First-principles data

Formula; Symmetry; System; Functional; Remark; Result
pristine Rh(111); -; ordered monolayer of the thiol C7H8S (R-SH → RS* + ½ H2, R = benzyl), 4.6 molecules/nm², 2 per cell; rev-vdW-DF2; -; "average number of molecule–surface bonds 3 per molecule; bond length ⟨r(S_mol–Rh_surf)⟩ 2.50 angstrom"
Ga2O3 with an amorphous structure; -; "O atom (bonded to 3 Ga; 3.76 Å from the defect) at an O vacancy holding one H (charge -1; as H on metal; the missing O was bonded to 3 Ga; nearest metals Ga at 1.9 Å, Ga at 1.9 Å, Ga at 2.0 Å, Ga at 2.6 Å and Ga at 3.2 Å)"; DFT (r2SCAN); "not checked against measurements; a learned potential made the glass; metals trap two of the electrons; without the cell's charged background, about 0.2 eV higher per unit of positive charge; with the core hole its sign may differ"; "initial-state O 1s core-level shift (CLS) from the mean O binding energy in the defect-free film -0.08 eV; initial-state oxygen 1s core-electron binding energy minus that of the same atom without the defect 0.13 eV"
amorphous Si28B24N54C8H10 cell representing SiBCN with 8 at.% H; -; reaction Si-C + CH3OH → Si-OCH3 + H-C of one molecule with one Si-C bond, attack at the Si of one SiN2C2 unit, 1.81 Å bond taken as typical, leaving C attached to 2 B and 2 Si at 81°, 104° and 132° to this bond; PBE0-D3(BJ) on r2SCAN+rVV10 geometries; "the same calculation in r2SCAN+rVV10 missed its lab check on reaction energies; the glass is a bond-switching model; other bonds change too; this glass's gap and easiest reactions may be those of defects; the attacked bond doesn't fully break"; net reaction energy E_rxn (reference: molecule in vacuum and empty glass matrix, negative values favorable) 1.90 eV
indium zinc oxide (amorphous, 1 In per 1 Zn); -; "In atom (neighbours O at 2.05, 2.11, 2.12, 2.22 and 2.41 Å; nearest metal Zn at 3.01 Å; 2.38 Å from the defect) at interstitial H (charge +1; as a hydroxyl; nearest metals In at 2.4 Å, Zn at 2.4 Å, In at 2.7 Å, Zn at 2.7 Å and In at 2.7 Å)"; r2SCAN ΔSCF; "not checked against measurements; a learned potential made the glass; without the cell's charged background, about 0.2 eV higher per unit of positive charge"; In 3d core-level binding energy shift relative to the In average in the defect-free film 0.28 eV
bulk CdF2 crystal; Fm-3m; etch reaction CdF2(s) + 2 H(Me2amd)(g) → Cd(Me2amd)2(g) + 2 HF(g) (Me2amd = N,N'-dimethylacetamidinate); r2SCAN+rVV10; -; overall reaction energy per removed atom 3.17 eV
B/β-Mo2N(001) (single adatom, clean surface); -; -; rev-vdW-DF2; -; "nearest-neighbor Mo distance at the lowest-energy site 2.14 angstrom; adatom height at the lowest-energy site, relative to the outermost atom of the clean surface 0.31 angstrom; Bader charge at the most stable site -0.78 e; size of the adatom's Hirshfeld spin moment at its lowest-energy binding site 0.00 μ_B"
trigonal Nb2N; No. 162; solute Pt atoms, chemical potentials bounded by the elemental phases or spontaneous vacancy formation, competing compounds not considered; DFT (r2SCAN); "not checked against measurements; a lower, disordered structure isn't counted; this route is in doubt"; "equilibrium activation energy for diffusion by the interstitial mechanism, relative to its most stable site (Nb-rich limit) 4.03 eV; equilibrium activation energy for diffusion by the interstitial mechanism, relative to its most stable site (N-rich limit) 5.61 eV"
β-Si3N4(0001) with 6.0 NH2 and 6.0 NH per nm²; -; "reaction N-Ti(NMe2)3* + NH3 + NH3 → N-Ti(NH2)(NMe2)2* + HNMe2 + NH3 (co-reactant's ligand exchange; following N-H* + Ti(NMe2)4 → N-Ti(NMe2)3* + HNMe2; the grafted Ti is bonded to one NH of the surface), 1.50 nm² cell"; transition-state theory on rev-vdW-DF2//r2SCAN+rVV10; r2SCAN+rVV10 missed its lab check on barriers; "log10 of the rate constant (s⁻¹) for reaction from the adsorbed state at 100 °C 0.3; log10 of the rate constant (s⁻¹) for reaction from the adsorbed state at 200 °C 2.5; log10 of the rate constant (s⁻¹) for reaction from the adsorbed state at 300 °C 4.0; log10 of the rate constant (s⁻¹) for reaction from the adsorbed state at 400 °C 5.1"